Computed values

Crystal	Symmetry	Case	Functional	Substitution energy [eV]
Ti6PdAu	Pm-3	Pt substituting for Pd, 1 in 4	MACE-MPA-0 (machine-learned potential)	-1.25